First-principles data

NiTlSb2 in P-4m2 by GGA-PBEsol → wavenumber of the lowest-lying optical phonon at the Brillouin zone centre (negative if imaginary) 46.95 1/cm